Calculated properties

With SevenNet-0 (machine-learned potential), we obtain for rhombohedral CuInSn (R3m) a formation energy of 0.09 eV/atom. Calculations on Fe3Pt (Immm) with EAM (force field) yield a bulk modulus of 247 GPa. Calculations on WMoO6 (P4/nmm) with TPSS (remark: doubtful: it includes the strain energy of another functional's geometry) yield a formation energy of -1.96 eV/atom. With r2SCAN+D3(BJ)-ATM, we obtain for C10H8Cl2AuI2N2 (P-1) a formation energy of -0.07 eV/atom. Calculations on orthorhombic MgS6Zn5 (C222) (-3% [001] uniaxial strain) with WC yield an onset of strong absorption (10 per μm) of 3.599 eV, a reflectance at 589 nm of 21.45 %, a refractive index at 589 nm of 2.725, an extinction coefficient at 589 nm of 0.011, a refractive index at 193 nm of 2.195 and an extinction coefficient at 193 nm of 2.117. Calculations on ZrTe (P-6m2) with hybrid DFT (HSE06) yield a calculated band gap of 0.00 eV. Calculations on monoclinic C22F14 (C2/m) (pressure: 4 GPa) with PET-OMAD-S+D3(BJ) (machine-learned potential) yield a lowest optical phonon at the zone centre (negative if imaginary) of 34.43 cm⁻¹. Calculations on Sr3Sb2P (P-62m) (+2.4% shear strain between [1-100] and [11-20]) with DFT (PBEsol) yield an energy relative to the unstrained cell of 0.983 meV/atom and a shear stress of 0.402 GPa.